{"formula": "CoFeB2", "sg": "Pmn2_1, #31", "xc": "DFT (r2SCAN)", "ΔHf [eV/atom]": -0.24}
{"formula": "CeEuN2", "sg": "R-3m", "xc": "DFT (r2SCAN)", "cerium 5d density of states at the Fermi energy per eV per cerium atom": 0.061, "cerium 4f density of states at the Fermi energy per eV per cerium atom": 0.29, "europium 5d density of states at the Fermi energy per eV per europium atom": 0.076, "europium 4f density of states at the Fermi energy per eV per europium atom": 2.52, "nitrogen 2p density of states at the Fermi energy per eV per nitrogen atom": 0.045}